DFT results

4H-SiC (P63mc), As on Si's site next to Sc on Si's site, 4H polytype, charge +1, spin 1/2, on the hexagonal site of Si and the quasi-cubic site of Si, about Cs symmetry, nucleus: C with 4 Si at 1.90 to 1.94 Å and 1 Sc at 2.89 Å, 3.18 Å from the atom with the most spin | PBEsol on HSE06 geometries | isotropic ¹³C hyperfine coupling a 2.00 MHz | axial ¹³C hyperfine coupling b (A∥ = a + 2b) 3.69 MHz | net spin on the atom (in its Voronoi cell) 0.033 electrons
reaction CH2C(C)CH2* → CH2C(C)CH* + H* on Al-terminated RuAl(100) precovered with 1.9 tmm per nm², 1.07 nm² cell, tmm: trimethylenemethane | harmonic transition-state theory on r2SCAN+rVV10//rev-vdW-DF2 (remark: the same calculation in rev-vdW-DF2 missed its lab check on clean surfaces' barriers) | log10 of the backward rate constant in s⁻¹ (300 °C, per site at unit coverages) 10.0
Ga$_7$AlAs$_8$ (F-43m, No. 216), B$_{\mathrm{i}}$, ordered alloy | DD-RSH-CAM | distance from the B atom to its nearest neighbour, Ga (charge +1) 1.96 Å | distance from the B atom to its nearest neighbour, As (charge 0) 1.89 Å | distance from the B atom to its nearest neighbour, As (charge -1) 1.94 Å
amorphous Ga-Zn oxide (Ga:Zn = 1:2), Zn atom (bonded to 4 O; 2.40 Å from the defect) at interstitial H (charge -1; as a hydroxyl; nearest metals Zn at 2.4 Å, Zn at 2.5 Å, Ga at 2.6 Å, Zn at 2.7 Å and Ga at 3.2 Å) | LAK on r2SCAN geometries (remark: such values missed their lab check; a learned potential made the glass; the structure isn't a minimum in HSE06; metals trap two of the electrons, and in HSE06 such forms are almost never as stable as charge +1; includes a lasting rearrangement of the glass) | quadrupole coupling C_Q of ⁶⁷Zn 23.4 MHz